Calculated properties

crystal & symmetry & case & functional & calculated widest band gap in the vicinity of the Fermi level [eV] & calculated energy of the lowest unoccupied state relative to the highest occupied state [eV] \\
\hline
GeSi3O8 & C2, monoclinic & Cu_i⁰ center, supercell of 24 atoms & LDA & 2.041 & 0.098 \\